First-principles data

Cs₂NpF₆ (P3̄m1, trigonal)
functional: r2SCAN shifted to the HSE06 gap
photon energy at which the direct absorption coefficient reaches 1 μm⁻¹: 7.55 eV
computed absorption edge offset above Eg: 3.38 eV
photon energy at which the direct absorption coefficient reaches 10 μm⁻¹: 7.96 eV
α at 589 nm (direct transitions only): 0.00 per μm
photovoltaic efficiency limit of a 0.5 μm film from direct optical transitions: 0.0 %

MgAl2O4 (P3m1)
functional: r2SCAN shifted to the HSE06 gap
photon energy at which the direct absorption coefficient reaches 1 μm⁻¹: 6.74 eV
computed absorption edge offset above Eg: 0.25 eV
photon energy at which the direct absorption coefficient reaches 10 μm⁻¹: 7.64 eV
α at 589 nm (direct transitions only): 0.00 per μm
photovoltaic efficiency limit of a 0.5 μm film from direct optical transitions: 0.0 %